Calculated properties

Within optB88-vdW//rev-vdW-DF2, adsorbed CCC on Ru(10-11) (remark: the same calculation in rev-vdW-DF2 missed its lab check) is found to have a ΔEf [CH4(g)/H2(g) reference] of 3.96 eV.
Within rev-vdW-DF2, Ti(CH3CH(CH3)O) adsorbed on Si-terminated C54-TiSi2(111) (remark: this method missed its lab check) is found to have a formation energy taking Ti(s), CH4(g), H2O(g) and H2(g) as the reference states of -0.19 eV.
CCHC adsorbed on the Rh(111) surface precovered with 2.0 × 10^14 CN/cm² (slab cell with a surface area of 1.01 nm²) was studied in rev-vdW-DF2 (remark: this method missed its lab check on clean surfaces), where its ΔEf [CH4(g)/H2(g) reference] equals 3.95 eV and its weakening of adsorption relative to the clean surface (positive if weaker) equals 0.09 eV.
Within DFT-r2SCAN, H interstitial near the o-Hf0.5Zr0.5O2(100)/a-SiO2 interface (0.9 Å into the amorphous SiO2 from interface 1, bonded to 1 O at charge +1, bonded to 1 Si at charge -1, Fermi level at the VBM of orthorhombic Hf0.5Zr0.5O2, against H2 molecules) (remark: one site in one model; the H stays a proton, with its electrons on the stack's own atoms; not checked against measurements) is found to have a ΔEf, charge state 0 of 1.80 eV.
N_O in amorphous In-Ga-Zn-O (In:Ga:Zn = 1:2:1) (at an O site with original bond lengths of 1.82 and 1.90 Å (Ga–O) and 2.20 Å (In–O), EF at the CBM, relative to ½N2 and ½O2) was studied in DFT-HSE06 (remark: a learned potential made the glass; not checked against measurements, and a related check on crystals missed; a single hole may be bound too weakly; one site in one model), where its ΔEf (charge 0) equals 4.73 eV.
Within RPBE//rev-vdW-DF2, adsorbed CHCHCHCCO on Cu(111) (remark: the same calculation in rev-vdW-DF2 missed its lab check) is found to have a ΔEf (vs. CH4(g), H2O(g), H2(g)) of 9.77 eV.
an O vacancy in amorphous InGaZnO4 (cooled at 3 K/ps) (mean over 3 sites with 2 In + 1 Ga around the O site, Fermi level at the conduction band minimum, against ½O2) was studied in DFT-HSE06 (remark: a learned potential made the glass; not checked against measurements), where its ΔEf (charge +2) equals 2.82 eV.
Within DD-PBE0, oxygen vacancy in amorphous In–Ga–Zn–O (In:Ga:Zn = 3:1:1) (mean over sites, Fermi level at the conduction band minimum, against ½O2) (remark: a learned potential made the glass; not checked against measurements; some of its traps are shallow in r2SCAN, and may ionise in a larger cell) is found to have a ΔEf (charge 0) of 3.35 eV.
interstitial H near the interface of monoclinic HfO2(001) on amorphous SiO2 (4.7 Å into the monoclinic HfO2 from interface 1, bonded to 1 O at charge +1, bonded to 3 Hf at charge -1, Fermi level at the VBM of monoclinic HfO2, against H2 molecules) was studied in HISS (remark: one site in one model; not checked against measurements), where its ΔEf, charge state +1 equals -3.26 eV and its ΔEf, charge state -1 equals 6.14 eV.
adsorbed CH3C(CH)N on Mo(321) was studied in r2SCAN+rVV10//rev-vdW-DF2 (remark: the same calculation in rev-vdW-DF2 missed its lab check), where its ΔEf (vs. CH4(g), NH3(g), H2(g)) equals 1.30 eV.
Within rev-vdW-DF2, PH2 adsorbed on the Si-terminated (112) surface of tetragonal MoSi2 (remark: this method missed its lab check) is found to have a ΔEf [PH3(g)/H2(g) reference] of -0.91 eV.
Within RPBE//rev-vdW-DF2, SiHF2 adsorbed on Ni/Si-terminated NiSi(111) (remark: the same calculation in rev-vdW-DF2 missed its lab check) is found to have a ΔEf (vs. HF(g), SiH4(g), H2(g)) of -2.66 eV.
Within rev-vdW-DF2, Ni(cyclo[C(CHCH3)CHCHCHCH]) adsorbed on Si-terminated NiSi2(111) (remark: this method missed its lab check; a bond is so stretched that an adsorbate may be little more than its pieces) is found to have a reaction energy of formation from solid nickel, gaseous CH4 and gaseous H2 of 5.74 eV.
Within DFT-r2SCAN, F on O's site in amorphous In-Zn oxide (In:Zn = 5:1) (at an O site originally bonded to Zn at 1.86 Å, Zn at 1.98 Å, In at 2.04 Å, Fermi level at the conduction band minimum, against ½F2 and ½O2) (remark: a learned potential made the glass; not checked against measurements; one site in one model; the ion has left its site, so it's more like an interstitial near a neutral vacancy; in a larger cell the conduction band may take its electrons; includes a lasting rearrangement of the glass) is found to have a ΔEf (charge -1) of -0.30 eV.
the F-for-O substitution in amorphous In-Ga oxide with 1 In to every 2 Ga (Fermi level at the conduction band edge, reference states ½F2 and ½O2, oxygen site with original nearest neighbors Ga (1.78 Å) and In (2.05, 2.12 Å)) was studied in DD-PBE0 (remark: a learned potential made the glass; not checked against measurements; one site in one model; includes a lasting rearrangement of the glass), where its ΔEf (charge -1) equals -0.42 eV.
a cyclo[CCCHCHCH] adsorbate on CsCl-type RuSi(110), Ru/Si-terminated was studied in optB88-vdW//rev-vdW-DF2 (remark: the same calculation in rev-vdW-DF2 missed its lab check), where its ΔEf [CH4(g)/H2(g) reference] equals 6.58 eV.
Within RPBE//rev-vdW-DF2, the cyclo[CH(O)CH2CH2CHCHCH2CH2CH] surface species on iridium (111) (remark: the same calculation in rev-vdW-DF2 missed its lab check; some starts fell apart, so it may be short-lived) is found to have a ΔEf (vs. H2O(g), CH4(g), H2(g)) of 10.50 eV.
interstitial Cl in amorphous Ga-Zn oxide (Ga:Zn = 1:1) (at a site where it rests at charge -1 as a chloride ion, with Cl bonded to Zn at 2.39 Å, Zn at 2.46 Å, Zn at 2.75 Å, Fermi level at the conduction band minimum, against ½Cl2) was studied in DD-PBE0 (remark: a learned potential made the glass; not checked against measurements; one site in one model), where its ΔEf (charge -1) equals -1.35 eV.
Within HISS, F_O in amorphous In-Ga-Zn-O (In:Ga:Zn = 1:1:2) (at an O site with original bond lengths of 1.88 and 1.88 Å (Zn–O) and 2.08 Å (In–O), EF at the CBM, relative to ½F2 and ½O2) (remark: a learned potential made the glass; not checked against measurements; one site in one model; may include the glass's own relaxation; includes a lasting rearrangement of the glass) is found to have a ΔEf (charge -1) of 0.15 eV.
Within r2SCAN+rVV10//rev-vdW-DF2, Mo(CO)3 bound to the (001) face of β-Mo2N terminated by both molybdenum and nitrogen (remark: the same calculation in rev-vdW-DF2 missed its lab check; some starts fell apart, so it may be short-lived) is found to have a formation energy taking Mo(s), CH4(g), H2O(g) and H2(g) as the reference states of 4.40 eV.
Within rev-vdW-DF2, CH2CCH adsorbed on Al-terminated θ-CuAl2(001) (remark: this method missed its lab check) is found to have a ΔEf [CH4(g)/H2(g) reference] of 2.93 eV.
Ti(CH3CH(CH3)OH)(CH3CH(CH3)O)2(NH) adsorbed on N/Ti-terminated TiN(100) was studied in r2SCAN+rVV10//rev-vdW-DF2 (remark: the same calculation in rev-vdW-DF2 missed its lab check), where its formation energy w.r.t. Ti(s) + CH4(g) + H2O(g) + NH3(g) + H2(g) equals 0.59 eV.
interstitial O in amorphous In-Zn oxide (In:Zn = 1:3) (at a site where it rests at charge 0 as a peroxide ion, with O bonded to Zn at 1.94 Å, Zn at 2.08 Å, Zn at 2.15 Å, and O bonded to Zn at 1.99 Å, Zn at 2.14 Å, Zn at 2.29 Å, Fermi level at the conduction band minimum, against ½O2) was studied in DFT-r2SCAN (remark: a learned potential made the glass; not checked against measurements, and a related check on crystals missed; a single hole may be bound too weakly; one site in one model; includes a lasting rearrangement of the glass; a lower form of another sort isn't counted), where its ΔEf (charge -1) equals 0.57 eV.
Within DD-PBE0, F_O in amorphous In-Ga-Zn-O (In:Ga:Zn = 3:2:1) (at an O site with original bond lengths of 1.85 and 1.88 Å (Ga–O) and 2.20 Å (In–O), EF at the CBM, relative to ½F2 and ½O2) (remark: a learned potential made the glass; not checked against measurements; one site in one model) is found to have a ΔEf (charge +1) of -0.38 eV and a ΔEf (charge -1) of 1.15 eV.